Calculated properties

## indium(III) bromide (InBr3) (C2/m)
GW (G₀W₀@PBEsol) results
calculated energy gap: 4.3 eV